{"formula": "Cs₄BeBi₂", "sg": "R3̄m", "xc": "DFT (r2SCAN)", "hole mass (harmonic mean over directions) [m_e]": 1.360}
{"formula": "PtNiGeSi", "sg": "Pmm2", "xc": "SOGGA", "transverse speed of sound in a polycrystal [km/s]": 2.353, "elastic Debye temperature [K]": 331.0}
{"formula": "SrMg₂P₂", "sg": "P3̄m1", "xc": "TASK", "calculated band gap [eV]": 2.54}
{"formula": "LuTaSe4", "sg": "P2/c", "xc": "revTPSS", "remark": "doubtful: it includes the strain energy of another functional's geometry", "formation energy [eV per atom]": -1.10}
{"formula": "BiSbTe", "sg": "C2/m", "case": "at 1 GPa", "xc": "rev-vdW-DF2", "volume [Å³ per atom]": 34.3}
{"formula": "Cs3H2F", "sg": "Fmmm", "xc": "SevenNet-l3i5 (machine-learned potential)", "volume [Å³ per atom]": 32.2}
{"formula": "BaHgSbH", "sg": "P4/nmm", "xc": "PBEsol+D3(BJ)", "remark": "doubtful: it includes the strain energy of another functional's geometry", "formation energy [eV per atom]": -0.58}
{"formula": "TaNb₂Al", "sg": "P4/mmm", "xc": "optB88-vdW", "volume [Å³ per atom]": 17.6}
{"formula": "GeSbSe₃", "sg": "R3̄", "xc": "rVV10", "volume [Å³ per atom]": 27.7}
{"formula": "Sr2SnO2SeS", "sg": "Cm", "case": "+1% biaxial strain in the (100) plane", "xc": "DFT-PBEsol", "lowest optical phonon at the zone centre (negative if imaginary) [cm⁻¹]": 79.82, "mean electronic relative permittivity": 5.651, "long-wavelength refractive index (mean over directions)": 2.377}
{"formula": "Al3BP3Sb", "sg": "Amm2", "xc": "RS-DDH", "calculated smallest direct gap [eV]": 1.572}
{"formula": "ordered In₀.₅Ga₀.₅Se", "sg": "P1̄", "xc": "DFT (r2SCAN)", "mean electronic relative permittivity": 9.265, "long-wavelength refractive index (mean over directions)": 3.044}
{"formula": "PdPtAu2Cu2In2", "sg": "C222", "xc": "PET-MAD-S 1.6 (machine-learned potential)", "bulk modulus [GPa]": 128}
{"formula": "V₃In", "sg": "Pm3̄n", "xc": "hybrid DFT (HSE06)", "remark": "without LO-TO splitting", "highest zone-center phonon [cm⁻¹]": 251}
{"formula": "Au₂InPd₂Sb", "sg": "P4̄m2", "xc": "HISS", "volume [Å³ per atom]": 20.7}
{"formula": "Mg₃PdZn₂", "sg": "P4/mmm", "xc": "DFT-PBEsol", "formation energy [eV per atom]": -0.30}
{"formula": "KHgBiBr₃Cl₃", "sg": "P1", "xc": "MACE-MPA-0 (machine-learned potential)", "remark": "without LO-TO splitting", "highest zone-center phonon [cm⁻¹]": 237}
{"formula": "Ti2InC", "sg": "P63/mmc", "xc": "DFT (r2SCAN)", "density [g/cm³]": 6.156, "mean distance to the nearest neighbour [Å]": 2.347, "lattice constant a [Å]": 3.132, "lattice constant c [Å]": 14.14, "mean distance from the C site to its 6 nearest neighbours [Å]": 2.122, "observed": "density = 6.2 g/cm³ (theoretical density from lattice parameters), a = 3.13, c = 14.06 Å (MAX phase)"}
{"formula": "AgAlSiSe₄", "sg": "I4̄", "case": "-1% uniaxial strain along [001]", "xc": "DFT-PBEsol", "static dielectric constant": 9.8}
{"formula": "MoS₃", "sg": "P4/ncc", "xc": "PBEsol+DMFT", "largest lasting moment of a d shell in the paramagnet [μB]": 0.057, "largest instantaneous moment of a d shell [μB]": 1.651}
{"formula": "GdCuMnGe₂", "sg": "I4̄m2", "case": "-3.6% biaxial strain in the (100) plane", "xc": "hybrid DFT (HSE06)", "magnetic moment [μB per atom]": 2.23}
{"formula": "ZnO", "sg": "P3m1", "xc": "DFT (r2SCAN)", "calculated band gap [eV]": 1.14, "observed": "ZnO (phase not stated): band gap = 3.4 eV (intrinsic, undoped)"}
{"formula": "Zr₂Si", "sg": "I4/mcm", "xc": "DFT-PBEsol", "density of states within about 0.4 eV of the Fermi level [states/eV per atom]": 0.586, "highest zone-centre vibration of the computed cell [cm⁻¹]": 339.1}
{"formula": "LaScAl₂", "sg": "Fm3̄m", "xc": "hybrid DFT (HSE06)", "calculated band gap [eV]": 0.00}
{"formula": "Rb2MoCl4Br2", "sg": "I4/mmm", "xc": "DFT (r2SCAN)", "remark": "without LO-TO splitting", "highest zone-center phonon [cm⁻¹]": 325}
{"formula": "V₉Ti₂Re", "sg": "Cmmm", "case": "+3% biaxial strain in the (010) plane", "xc": "DFT (r2SCAN)", "lowest optical phonon at the zone centre (negative if imaginary) [cm⁻¹]": 114.7}
{"formula": "Zr6Cr3Ir2Pt", "sg": "Cmmm", "xc": "TM", "calculated band gap [eV]": 0.00}
{"formula": "PbNb₂O₆", "sg": "C2/m", "xc": "DFT (r2SCAN)", "mean distance from Nb to its 6 nearest neighbours [Å]": 2.026}
{"formula": "1T-VSe₂", "sg": "P3̄m1", "xc": "r²SCAN+rVV10", "density of states within about 0.4 eV of the Fermi level [states/eV per atom]": 0.588, "spin polarisation near the Fermi level [%]": 78.49, "largest spin moment on one atom [μB]": 1.306}
{"formula": "layered LiCoO2", "sg": "R-3m", "case": "+1.2% uniaxial strain along [1-100]", "xc": "DFT (r2SCAN)", "mean transverse strain [%]": -0.263}
{"formula": "CsBaN3O6", "sg": "R3", "xc": "DFT-PBEsol", "bulk modulus [GPa]": 16}
{"formula": "CsRbYInO4", "sg": "P2/m", "xc": "mTASK", "hole mass (harmonic mean over directions) [m_e]": 1.217}